DFT results

LAK on r²SCAN geometries predicts that an O atom (bonded to 1 In, 1 Ga and 2 Zn; 3.17 Å from the defect) at an O vacancy holding one H (charge +1; as H on metal; the missing O was bonded to 1 In, 2 Ga and 1 Zn; nearest metals Zn at 1.9 Å, In at 2.0 Å, Ga at 2.4 Å, Ga at 2.9 Å and Ga at 3.2 Å) in amorphous In-Ga-Zn oxide (In:Ga:Zn = 1:2:1) (remark: such values missed their lab check; a learned potential made the glass; includes a lasting rearrangement of the glass) has a nuclear quadrupole coupling constant C_Q of ¹⁷O of 2.26 MHz.